Computed values

1. additional molybdenum atom in the amorphous SiO2 matrix, charge: +1, configurational average over supercells: HSE06 on r2SCAN geometries (remark: the same calculation in r2SCAN missed its lab check; a learned potential made the glass) diffusion barrier for 10 Å of travel starting at the global-minimum site 1.09 eV
2. additional aluminum atom in the amorphous TiO2 matrix, charge: +3, configurational average over supercells: DFT-r2SCAN (remark: not checked against measurements; a learned potential made the glass) diffusion barrier for 10 Å of travel starting at the global-minimum site 2.20 eV
3. additional aluminum atom in the amorphous Zr2Al2O7 matrix, charge: +3, configurational average over supercells: HSE06 on r2SCAN geometries (remark: not checked against measurements; a learned potential made the glass) diffusion barrier for 10 Å of travel starting at the global-minimum site 3.48 eV
4. Li interstitial in hydrogenated amorphous silicon carbonitride (a-SiCN:H, 21 at.% H), charge: 0, configurational average over supercells: r2SCAN+rVV10 on r2SCAN geometries (remark: not checked against measurements; the glass is a bond-switching model; charge or spin leaves the guest in some cells; the guest binds to a flaw of the glass in some cells) diffusion barrier for 10 Å of travel starting at the global-minimum site 1.24 eV
5. additional tin atom in the amorphous SiO2 matrix, charge: +1, configurational average over supercells: DD-PBE0 on r2SCAN geometries (remark: the same calculation in r2SCAN missed its lab check; a learned potential made the glass) diffusion barrier for 10 Å of travel starting at the global-minimum site 0.79 eV
6. added lithium atom in amorphous silicon oxycarbide with 9% C and no H, charge: +1, configurational average over supercells: DD-PBE0 on r2SCAN geometries (remark: not checked against measurements; the glass is a bond-switching model) diffusion barrier for 10 Å of travel starting at the global-minimum site 0.84 eV
7. added potassium atom in amorphous silicon oxycarbide with 9% C and no H, charge: +1, configurational average over supercells: PBEsol on r2SCAN geometries (remark: not checked against measurements; the glass is a bond-switching model; a lower path may be missing) diffusion barrier for 10 Å of travel starting at the global-minimum site 0.42 eV
8. one additional In atom in an amorphous SiO2 network carrying one OH group per six Si atoms, charge: +1, configurational average over supercells: HSE06 on r2SCAN geometries (remark: not checked against measurements; the glass is a bond-switching model) diffusion barrier for 10 Å of travel starting at the global-minimum site 1.05 eV